A Zn atom (bonded to 5 O; 2.76 Å from the defect) at interstitial H (charge -1; as H on metal; nearest metals Zn at 1.7 Å, In at 1.8 Å, Zn at 2.8 Å, In at 2.8 Å and Ga at 2.9 Å) in amorphous InGaZnO4 was studied in r²SCAN (remark: such values missed their lab check; a learned potential made the glass; usually not the lowest form at this charge), where its C_Q (e²qQ/h) of ⁶⁷Zn equals -11.7 MHz and its electric field gradient asymmetry parameter equals 0.76.
A Zn atom (bonded to 4 O; 1.72 Å from the defect) at an O vacancy (charge 0; the missing O was bonded to 2 Ga and 1 Zn; nearest metals Ga at 1.4 Å, Ga at 1.6 Å, Zn at 1.7 Å, Ga at 3.1 Å and Ga at 3.5 Å) in amorphous In-Ga-Zn-O (In:Ga:Zn = 1:1:4) was studied in r²SCAN (remark: such values missed their lab check; a learned potential made the glass), where its C_Q (e²qQ/h) of ⁶⁷Zn equals 13.3 MHz and its electric field gradient asymmetry parameter equals 0.20.
Within LAK on r2SCAN geometries, a Zn atom (neighbours O at 1.93, 1.97 and 2.01 Å; H at 1.62 Å; nearest metal Zn at 3.00 Å; 1.62 Å from the defect) at interstitial H (charge -1; as H on metal; nearest metals Zn at 1.6 Å, In at 2.1 Å, Zn at 2.5 Å, Ga at 2.5 Å and Zn at 3.2 Å) in amorphous In-Ga-Zn-O (In:Ga:Zn = 2:1:2) (remark: such values missed their lab check; a learned potential made the glass; usually not the lowest form at this charge; includes a lasting rearrangement of the glass) is found to have a C_Q (e²qQ/h) of ⁶⁷Zn of 19.8 MHz and an electric field gradient asymmetry parameter of 0.66.
Within LAK on r2SCAN geometries, a Zn atom (bonded to 3 O; 2.47 Å from the defect) at interstitial H (charge +1; as a hydroxyl; nearest metals Zn at 2.4 Å, Zn at 2.5 Å, Zn at 2.5 Å, Zn at 2.6 Å and Ga at 2.8 Å) in amorphous In-Ga-Zn-O (In:Ga:Zn = 1:3:6) (remark: such values missed their lab check; a learned potential made the glass) is found to have a C_Q (e²qQ/h) of ⁶⁷Zn of 52.4 MHz.
Within LAK on r2SCAN geometries, a Zn atom (bonded to 4 O; 3.44 Å from the defect) at an O vacancy holding one H (charge -1; as H on metal; the missing O was bonded to 2 In and 2 Zn; nearest metals Zn at 1.8 Å, In at 2.0 Å, In at 2.3 Å, Zn at 2.4 Å and Zn at 3.3 Å) in amorphous In-Zn mixed oxide with a molar In-to-Zn ratio of 1:3 (remark: such values missed their lab check; a learned potential made the glass; it may ionize in a larger cell; metals trap two of the electrons, and in HSE06 such forms are almost never as stable as charge +1) is found to have a C_Q (e²qQ/h) of ⁶⁷Zn of -17.1 MHz.
Within r²SCAN, a Zn atom (bonded to 4 O; 3.28 Å from the defect) at an O vacancy holding two H (charge +2; as one H on metal and a hydroxyl; the missing O was bonded to 1 In and 3 Zn; nearest metals Zn at 1.9 Å, Zn at 2.2 Å, In at 2.3 Å, Zn at 2.8 Å and Zn at 3.1 Å) in amorphous In-Zn mixed oxide with a molar In-to-Zn ratio of 1:5 (remark: such values missed their lab check; a learned potential made the glass; the sign means little, as η is near 1) is found to have a C_Q (e²qQ/h) of ⁶⁷Zn of -26.3 MHz and an electric field gradient asymmetry parameter of 0.98.
Within LAK on r2SCAN geometries, a Zn atom (bonded to 4 O; 3.87 Å from the defect) at an O vacancy (charge 0; the missing O was bonded to 2 Ga and 1 Zn; nearest metals Ga at 1.6 Å, Ga at 1.7 Å, Zn at 1.8 Å, Ga at 3.7 Å and Zn at 3.9 Å) in amorphous In-Ga-Zn-O (In:Ga:Zn = 1:3:2) (remark: such values missed their lab check; a learned potential made the glass) is found to have a C_Q (e²qQ/h) of ⁶⁷Zn of 26.2 MHz.